Calculated properties

DFT-PBEsol run on Ta2VSiC4 [P3m1] finished: calculated band gap = 0.00 eV
WC run on monoclinic MgZn₂ [C2/c, no. 15] finished: calculated band gap = 0.00 eV; vs experimental value: MgZn2 (phase not stated): band gap 0 eV (metallic, no gap)
HSE12s run on orthorhombic WTi₂Al₃ [Amm2, no. 38], under uniaxial strain of +2.4% in the [001] direction finished: calculated band gap = 0.00 eV
DFT-HSE06 run on orthorhombic MgV₂O₅ [Cmcm, no. 63], under +3.38% shear between [001] and [100] finished: calculated band gap = 3.45 eV